Simulation summary

[DFT (PBEsol)] chalcopyrite ZnGeAs₂ (remark: doubtful: it includes the strain energy of another functional's geometry): formation energy = -0.12 eV/atom [lab value: formation enthalpy -73.2 kJ/mol]
[PBE+D3] BiSb3SeTe5 in Cm (remark: doubtful: it includes the strain energy of another functional's geometry): formation energy = -0.18 eV/atom
[DFT (PBEsol)] zinc-blende SiGe: formation energy = 0.02 eV/atom
[r2SCAN meta-GGA] Mo3ReS5Se3 in Pm (remark: doubtful: it includes the strain energy of another functional's geometry): formation energy = -0.72 eV/atom